Formula, Space group, System, Method, Remark, Result
F diffusion along the coherent interface of W(001) with TiN(001), -, "matched at 1:1 surface cells, rotated by 0°, TiN strained by 5.9% and 5.9%", GGA-PBEsol, the same calculation in r2SCAN missed its lab check; an idealized interface, energy of the substitutional F above the most stable state of F there 1.02 eV
"bare tetragonal SrTiO3(001), SrO-ended", -, "ordered monolayer of the sulfonic acid C12H26O3S (R-SO3H → RSO3* + H*, R = dodecyl, H* on a surface anion), 4.95 molecules per nm², 3 per cell", BEEF-vdW on rev-vdW-DF2 geometries, not checked against measurements, "reaction energy per molecule (from the uncoated surface and the gas, negative if favourable) -2.95 eV"
VN, No. 187, In at an interstitial site (In_i), RPBE on r2SCAN geometries, not checked against measurements; a structure wasn't relaxed in its final electronic state; it pushes an atom of V off its site, solution energy (against bulk In) 15.09 eV
OH-terminated m-ZrO2(001) (7.5 bridging OH nm⁻²), -, "surface O atom (bonded to H and 2 Zr; donating an H bond to O; 0.2 Å below the adsorbate-free surface's top heavy atom) beside the adsorbed product of the step O-HfCl3* + H2O → O-HfCl2(OH)* + HCl (earlier: HfCl4 binds at O-H and loses Cl as HCl), coverage 0.93 per nm²", r2SCAN on r2SCAN+rVV10 geometries, the product may have lower forms, "Bader charge of O (ground state) -1.32 e; Bader charge of O (with the core hole, counting its charge) -0.81 e"
clean Cu(100) surface, -, "C atom (in C5MoO5; bonded to O and Mo, and to Cu of the surface; one of 4 alike) of reacted Mo(CO)6 (split into C5MoO5 (on Cu) and CO (on Cu)), coverage 0.99 per nm²", PBEsol ΔSCF on r2SCAN+rVV10 geometries, "its lab check passed, but had no case like this; other products may be lower", "core-level C 1s binding energy (from the Fermi level, calibrated to one measured line) 286.03 eV"
"the first intermediate in the aqueous cleavage of the Ge-Ge bond of Ge(OH)2-Ge on an edge of a ten-atom cage cut from germanium and capped with H, as on a (100) face (a cluster model of germanium) by HF2⁻", -, "3 further explicit waters, etchant at 1 mol/L, associative path; at this point: adduct", B3LYP-D4/C-PCM, -, Ge-Ge distance (bond to the leaving group) 2.447 Å; Ge-F distance (new bond) 1.917 Å; angle between the new bond and the bond to the leaving group 96 degrees
V_N–H complex near the Al2O3/Al0.25Ga0.75N(0001) interface, -, "1.5 Å into the Al0.25Ga0.75N from interface 1, the Ga face, (0001), of Al0.25Ga0.75N against Al2O3", HISS, one site in one model; the defect moves or rebonds away from this site; not checked against measurements, binding energy (positive if bound) relative to a free H atom (charge +1 before and after) 0.44 eV
GaP, -, "Ga-site Zr (Zr_Ga), in its lowest form at each charge", r²SCAN, not checked against measurements, "isotropic principal value of the elastic dipole (positive if it expands the crystal) (charge -1, Fermi level at the valence band top) 6.8 eV"